{"formula": "F-covered AlN(0001), θ = 0.75 per top Al atom", "case": "recoil ejection of F from the surface, one trajectory with 8.005 eV imparted along the outward normal to F lying 0.49 Å below the uppermost atom and held to the surface by 2 F-Al bonds, 1.00 nm² surface cell at 0 K", "xc": "r²SCAN molecular dynamics", "remark": "the fragment may still share charge with the slab where its flight was stopped", "greatest force pulling the F back [eV/Å]": 3.37, "rise of the F at the greatest force [Å]": 0.72, "angle of its flight from the normal (as the F comes clear) [degrees]": 6, "kinetic energy of its lateral motion (as the F comes clear) [eV]": 0.02, "kinetic energy of the slab (as the F comes clear) [eV]": 0.34, "largest displacement in the slab (as the F comes clear) [Å]": 0.24}
{"formula": "Cl-terminated Si(111) (initially one Cl per surface Si) with 0.9 Cl atoms per nm² replaced by F", "case": "recoil ejection of F from the surface, F coordinated to 1 Si of the surface and sitting 0.46 Å below the top atom, one run after a 6.7 eV kick straight out along the normal, lateral cell area 1.15 nm², 0 K", "xc": "r²SCAN molecular dynamics", "greatest force pulling the F back [eV/Å]": 4.23, "rise of the F at the greatest force [Å]": 0.45, "angle of its flight from the normal (as the F comes clear) [degrees]": 1, "kinetic energy of its lateral motion (as the F comes clear) [eV]": 0.00, "kinetic energy of the slab (as the F comes clear) [eV]": 0.25, "largest displacement in the slab (as the F comes clear) [Å]": 0.52}